Task: estimate the r2SCAN+rVV10 result for a 2D sheet of monoclinic ordered GaTe$_{0.375}$Se$_{0.625}$ (#8) (2 monolayers) (remark: doubtful).
Answer: IP 5.72 eV

Q: What does HSE06 give for a (111)-oriented cubic K$_2$Po surface (#225) (film thickness 9.6 Å)?
A: The IP is 3.90 eV.

Q: What does HSEsol give for a neutral Cu vacancy in a sheet of CuAlTe$_2$ (cell size N$_{atoms}$ = 36) (remark: doubtful: the run may have ended in a false, metastable or unconverged electronic or spin state)?
A: The IP is 5.12 eV.

Task: estimate the LDA result for a 2D sheet of orthorhombic NaCN$_4$H$_3$O (#51) (2 monolayers).
Answer: IP 6.81 eV

Q: What does HSE06 give for a (110)-oriented tetragonal ordered BeSe$_{0.5}$Te$_{0.5}$ surface (#122) (film thickness 5.7 Å)?
A: The IP is 6.23 eV.

Q: What does SCAN give for a 2D sheet of monoclinic In$_5$GaTeSe$_5$ (#8) (1L) (remark: doubtful)?
A: The IP is 5.91 eV.

Q: What does r²SCAN give for a (10$\bar{1}$0)-oriented rhombohedral PdRuF$_6$ surface (#148) (film thickness 5.8 Å)?
A: The IP is 7.11 eV.

Q: What does r²SCAN give for a (010)-oriented monoclinic Sr$_2$AlGeP surface (#11) (film thickness 12.7 Å)?
A: The IP is 3.47 eV.